DFT results

Within r2SCAN meta-GGA, V4Sn2CN [P-3m1, #164] is found to have a calculated band gap with spin-orbit coupling of 0.00 eV.